Calculated properties

- fluorite-type PtSn$_{2}$, Au substituting for Pt, 1 in 8: PBEsol density of states within about 0.4 eV of the Fermi level 0.391 states/eV per atom
- Li$_{2}$IrSi$_{3}$ in P6$_{3}$/mmc: r2SCAN+SOC density of states within about 0.4 eV of the Fermi level 0.267 states/eV per atom
- Sr18Al17SnSi36 in R3m: SOGGA11 density of states within about 0.4 eV of the Fermi level 0.210 states/eV per atom
- Ti$_{4}$CoBi$_{2}$ in C2/c, neutral Ti monovacancy, 28-atom cell: HISS density of states within about 0.4 eV of the Fermi level 0.505 states/eV per atom
- TaMnGa$_{2}$ in P4/mmm, neutral antisite Ga on the Mn sublattice, 32-atom cell: r2SCAN density of states within about 0.4 eV of the Fermi level 0.395 states/eV per atom, spin polarisation near the Fermi level -20.17 %, net spin moment of the cell 22.86 μB, largest spin moment on one atom 3.606 μB
- YGa$_{4}$Al in Pmma, Cd substituting for Al, 1 in 4: LDA density of states within about 0.4 eV of the Fermi level 0.372 states/eV per atom
- MgCo in Fd$\bar{3}$m, neutral Co monovacancy (site 1 of 2), 24-atom cell: HSE06 density of states within about 0.4 eV of the Fermi level 0.308 states/eV per atom, spin polarisation near the Fermi level -8.07 %, net spin moment of the cell 20.62 μB, largest spin moment on one atom 2.144 μB
- Y$_{8}$Ge$_{3}$SbTe$_{4}$ in R$\bar{3}$m, neutral antisite Te on the Ge sublattice, 32-atom cell: HSE06 density of states within about 0.4 eV of the Fermi level 0.234 states/eV per atom
- PdNiIn4 in Fmmm: HSE06 density of states within about 0.4 eV of the Fermi level 0.353 states/eV per atom
- Sc5Ga2Sn in Fmmm, Zn substituting for Sn, 1 in 4: r2SCAN+rVV10 density of states within about 0.4 eV of the Fermi level 0.965 states/eV per atom
- O3-lithium titanium disulfide, Br substituting for S, 5.56% Br: r2SCAN density of states within about 0.4 eV of the Fermi level 0.473 states/eV per atom
- Ir$_{2}$Pt$_{2}$Cu$_{3}$ in P$\bar{1}$: HISS density of states within about 0.4 eV of the Fermi level 0.539 states/eV per atom